Task: estimate the rev-vdW-DF2//r²SCAN+rVV10 result for an inhibitor layer of trimethoxy(propyl)silane (bound by Si(nPr)(OMe)3 + H* → SiC5H13O2* + CH4O) on a-SiO2 with an OH site density of 4.1 sites/nm² (supercell area of 1.45 nm²) (remark: r2SCAN+rVV10 missed its lab check on layers' densities and losses; one patch of a glass that a learned potential made; the slab has a lower form; this layer may not form).
Answer: saturation packing density, limited by available sites or by a loss of over 0.6 eV in energy gain relative to the first molecule 2.1 molecules per nm²

Task: estimate the r²SCAN molecular dynamics result for the recoil ejection of Br from the surface of initially bare Si(100), with buckled dimers (p(2×2)), then modified (added HBr: 0.8 per nm²) (kick along the outward normal to the Br atom, which has 1 Br-Si bond to the surface and is outermost, 1.18 nm² cell at 0 K) (remark: this method missed its lab check on differences between elements' cohesive energies; from the kinematics of one elastic head-on hit from behind, so not a sputtering threshold).
Answer: min. He ion impact energy for threshold recoil 26.3 eV, min. Ne ion impact energy for threshold recoil 7.41 eV, min. Ar ion impact energy for threshold recoil 5.37 eV, min. Kr ion impact energy for threshold recoil 4.77 eV, min. Xe ion impact energy for threshold recoil 5.07 eV and threshold electron energy for knock-on ejection 151 keV

Task: estimate the optB88-vdW//rev-vdW-DF2 result for the reaction 2 MoOF4(g) + 6 HI(g) → Mo(s) + MoO2F2(g) + 3 I2(g) + 6 HF(g) (remark: this method missed its lab check, putting depositions too far uphill).
Answer: E_elec(products) − E_elec(reactants) 2.38 eV, ΔG_rxn (200 °C, each gas at 1 bar) 1.58 eV, ΔG_rxn (300 °C, each gas at 1 bar) 1.32 eV and ΔG_rxn (400 °C, each gas at 1 bar) 1.06 eV

Task: estimate the DFT (r2SCAN) result for F on O's site in amorphous InGaZnO4 (charge +1, as a fluoride ion, with F bonded to Ga at 2.02 Å, Zn at 2.27 Å, In at 2.34 Å) (remark: a learned potential made the glass).
Answer: highest harmonic vibrational frequency of the defect atoms (host fixed) 305 cm^-1 and Bader charge on that F atom -0.80 e

Task: estimate the ωB97M-V//ωB97X-D3(BJ) result for the gas-phase dissociative ionization e⁻ + SbOF2 → SbOF + F⁺ + 2 e⁻ (remark: not checked against measurements).
Answer: 0 K thermochemical threshold energy 20.50 eV

Task: estimate the harmonic transition-state theory on rev-vdW-DF2 result for the elementary step Al(CH3)2* + TaI5* → Al(CH3)2I* + TaI4* on Al-terminated Al3Ta(110) (remark: this method missed its lab check on barriers; a lower minimum lies just before the saddle; further bonds break past the saddle).
Answer: common logarithm of the rate constant of the forward reaction in s⁻¹ per site, at 200 °C and unit coverages 13.0, common logarithm of the rate constant of the forward reaction in s⁻¹ per site, at 300 °C and unit coverages 13.0 and common logarithm of the rate constant of the forward reaction in s⁻¹ per site, at 400 °C and unit coverages 12.9

Q: What does DFT (r2SCAN) give for an O atom (bonded to 1 In and 2 Ga; 3.66 Å from the defect) at interstitial H (charge -1; as a hydroxyl; nearest metals Ga at 2.4 Å, In at 2.6 Å, Zn at 2.9 Å, Ga at 3.1 Å and Ga at 3.3 Å) in a-InGaZnO (In:Ga:Zn = 1:1:2) (remark: such values missed their lab check; a learned potential made the glass; metals trap two of the electrons, and in HSE06 such forms are almost never as stable as charge +1; includes a lasting rearrangement of the glass)?
A: The ¹⁷O quadrupole coupling constant (C_Q) is 5.52 MHz and the quadrupolar asymmetry is 0.30.

Q: What does ωB97M-V/C-PCM//B3LYP-D4 give for breaking of the Si–O bond in the SiO2 model compound SiF3-OSiH3 by HF combined with HCl under aqueous conditions (3 additional explicit water molecules, 1 M preassociated etchant, associative pathway) (remark: this method missed its lab check)?
A: The effective activation Gibbs energy at 25 °C (maximum rise above the lowest preceding minimum, reactants included) is 62.2 kJ mol⁻¹ and the log₁₀(k_TST/s⁻¹) per bond (25 °C, [preassociated etchant] = 1 M) is 1.9.

Q: What does CCSD(T)//ωB97X-D3(BJ) give for gaseous GeH2(PH3) (name: dihydrido(phosphine)germanium) (remark: not checked against measurements)?
A: The vertical ionization energy is 8.32 eV, the adiabatic ionization energy is 7.62 eV, the adiabatic electron affinity EA_ad (anion fragments into a weakly bound complex) is 0.42 eV and the vertical detachment energy of the anion (weakly bound fragments) is 1.16 eV.

Q: What does ωB97M-V/SMD//B3LYP-D4 give for the aqueous cleavage of the Si-O bond of Si(OSiH3)(OH)2-OSiH3 (a cluster model of SiO2) by HO2⁻ (keeping its O-O bond) (3 further explicit waters, etchant at 1 mol/L, associative path) (remark: this method missed its lab check)?
A: The relative Gibbs energy of the pre-reactive complex (25 °C, separated reactants as zero) is -16.6 kJ mol⁻¹, the relative Gibbs energy of TS1 (Si-O formation, 25 °C, separated reactants taken as zero) is 28.1 kJ mol⁻¹, the Gibbs free energy change for forming the intermediate adduct from the separated reactants at 25 °C is -0.8 kJ mol⁻¹, the free energy of the second transition state (Si–O bond breaking) relative to the isolated reactants at 25 °C is 49.3 kJ mol⁻¹ and the ΔG of the product complex vs. separated reactants (25 °C) is 10.1 kJ mol⁻¹.

Q: What does r²SCAN+rVV10 give for the etch step *HfCl2 + *O + HF(g) + H2O(g) → *HfCl2-F + *O-H + H2O(g) (HF splitting its H-F bond over HfCl2 and O, with H2O as the proton's relay) on chlorinated monoclinic HfO2(-111), with 2.3 terminal Cl and 6.9 bridging Cl per nm² (at a site where one Hf atom starts bonded to O at 1.98, O at 2.03, O at 2.06, O at 2.17, O at 2.31, Cl at 2.42, Cl at 2.73 Å, 1.31 nm² cell) (remark: includes the strain of a crowded layer)?
A: The ZPE correction to the activation energy from the adsorbed state is -0.04 eV, the difference in zero-point vibrational energy between the transition state and the separated reactants is 0.13 eV, the zero-point contribution to E_coads of both molecules before reaction is 0.16 eV and the ΔZPE of reaction (separated reactants → separated products) is 0.08 eV.

Q: What does DFT (r2SCAN) give for an O atom (bonded to 3 In; to 4 In without the defect; 2.91 Å from the defect) at an O vacancy (charge +2; the missing O was bonded to 2 In and 1 Ga; nearest metals In at 2.3 Å, Ga at 2.4 Å, In at 2.4 Å, In at 2.7 Å and Ga at 3.5 Å) in a-InGaZnO (In:Ga:Zn = 2:1:1) (remark: such values missed their lab check; a learned potential made the glass; includes a lasting rearrangement of the glass)?
A: The ¹⁷O quadrupole coupling constant (C_Q) is 4.08 MHz and the quadrupolar asymmetry is 0.53.